Simulation summary

C13H13ClCuN2O3 (P-1) was studied in r²SCAN+rVV10, where its saturation magnetisation μ_0M_s equals 0.036 T.